DFT results

formula  space group  functional  computed band gap with spin-orbit coupling [eV]  density [g/cm³]  energy above competing phases [meV/atom]
Tl24MgZn7Cl40  I-4m2  HSEsol  3.74  5.72  4
In7AlSb24S48  Cm, No. 8  HSE06+D3  1.90  4.53  117
Sr3Ga8Sn(SeO3)16  P1, No. 1  HSE06 hybrid DFT  5.04  4.64  21
Mg15BeGe8Si8N32  P1, No. 1  r2SCANh  4.02  3.88  63